First-principles data

1. ZnBeS$_{2}$ (I-42d): r²SCAN+rVV10 ρ 3.45 g/cc, decomposition energy ΔE$_{d}$ (compound minus competing phases) 10 meV atom⁻¹, E$_{coh}$ per atom 4.02 eV atom⁻¹
2. tungsten sulfoselenide (P-6m2): r²SCAN+rVV10 ρ 8.43 g/cc, decomposition energy ΔE$_{d}$ (compound minus competing phases) 13 meV atom⁻¹, E$_{coh}$ per atom 5.46 eV atom⁻¹
3. ScHf$_{3}$ (P6$_{3}$/mmc): r²SCAN ρ 10.65 g/cc, decomposition energy ΔE$_{d}$ (compound minus competing phases) 11 meV atom⁻¹, E$_{coh}$ per atom 5.77 eV atom⁻¹, D(E$_{F}$) 0.62 per eV per atom
4. Sr$_{2}$Te$_{5}$Cl$_{2}$ (Cmcm): rev-vdW-DF2 ρ 5.32 g/cc, decomposition energy ΔE$_{d}$ (compound minus competing phases) 77 meV atom⁻¹, D(E$_{F}$) 0.26 per eV per atom
5. elpasolite Cs2KBiF6: r²SCAN+rVV10 ρ 4.85 g/cc, decomposition energy ΔE$_{d}$ (compound minus competing phases) 6 meV atom⁻¹, E$_{coh}$ per atom 3.93 eV atom⁻¹
6. MgAuSb (I-4c2): r²SCAN+rVV10 ρ 8.71 g/cc, decomposition energy ΔE$_{d}$ (compound minus competing phases) 119 meV atom⁻¹, E$_{coh}$ per atom 3.15 eV atom⁻¹, D(E$_{F}$) 0.04 per eV per atom
7. tetraberyllium boride (I4/m): r²SCAN ρ 2.08 g/cc, decomposition energy ΔE$_{d}$ (compound minus competing phases) 351 meV atom⁻¹, E$_{coh}$ per atom 3.96 eV atom⁻¹, D(E$_{F}$) 0.23 per eV per atom [experimental value: Be4B (P4/nmm): density = 2.1 g/cm³ (pycnometry)]
8. LiAlF4 (P21/c): r²SCAN+rVV10 ρ 3.20 g/cc, decomposition energy ΔE$_{d}$ (compound minus competing phases) 6 meV atom⁻¹, E$_{coh}$ per atom 5.15 eV atom⁻¹